Compound  Theory  Remark  Reaction enthalpy at 298 K [kJ/mol]
gas-phase reaction AlH2(NEt2) → AlH3 + EtN=CHMe  ωB97M(2)//PBE0-D3(BJ)  not checked against measurements  167.5